r2SCAN run on oxygen vacancy near the Al2O3/Al0.25Ga0.75N(0001) interface, 0.8 Å deep in a-Al2O3 on Ga-face Al0.25Ga0.75N (0001), interface 1 (remark: one site in one model; shallow levels aren't counted; a nearby site is lower; a lower state of another sort isn't counted; a lower structure may be missing) finished: lowest-energy charge state with the Fermi level at the Al0.25Ga0.75N valence band edge = 2 e, favored charge state under n-type-limit conditions, EF = EC of Al0.25Ga0.75N = 0.00 e
HISS run on threefold-coordinated Si atom with one dangling bond and three N neighbours, near the interface between Si3N4 and the polar faces of Al0.25Ga0.75N, 1.0 Å deep in a-Si3N4 on N-face Al0.25Ga0.75N (000-1), interface 2 (remark: one site in one model; shallow levels aren't counted) finished: lowest-energy charge state with the Fermi level at the Al0.25Ga0.75N valence band edge = 1 e, favored charge state under n-type-limit conditions, EF = EC of Al0.25Ga0.75N = -1 e